Q: What does LAK + Landauer transport give for H at the Σ7 [0001] symmetric tilt grain boundary with (21-30) boundary plane in hcp Ru (interstitial, 1.64 solute atoms per nm²) (remark: the same calculation in r2SCAN missed its lab check on pure metals' clean boundaries; may not be converged)?
A: The ΔRA relative to the clean boundary is -0.001 fΩ m², the RA product is 0.578 fΩ m², the mean probability of electron backscattering at the interface is 45.9 % and the Landauer G/A is 0.7944 ×10¹⁵ S/m².

Task: estimate the PBEsol + Landauer transport result for bcc Mo bicrystal containing interstitial O at an asymmetric Σ75 boundary, (3 -4 0)∥(2 -11 10), misoriented by 52.2° (site ranked 135 of 142 from the most stable by a learned potential, 0.67 solute atoms per nm²) (remark: the same calculation in r2SCAN missed its lab check on pure metals' clean boundaries).
Answer: ΔRA relative to the clean boundary 0.042 fΩ m², RA product 0.948 fΩ m², average reflection probability R for electrons incident from the (3 -4 0) grain 53.9 %, average reflection probability R for electrons incident from the (2 -11 10) grain 53.2 % and Landauer G/A 0.5649 ×10¹⁵ S/m²

Q: What does PBEsol + Landauer transport give for Ta at the Σ9 (221)[1-10] symmetric tilt grain boundary in fcc Cu (substituting for Cu, 1.3 solute atoms per nm²) (remark: the same calculation in r2SCAN missed its lab check on pure metals' clean boundaries; may not be converged)?
A: The ΔRA relative to the clean boundary is 0.222 fΩ m², the RA product is 0.469 fΩ m², the mean probability of electron backscattering at the interface is 34.8 % and the Landauer G/A is 0.7427 ×10¹⁵ S/m².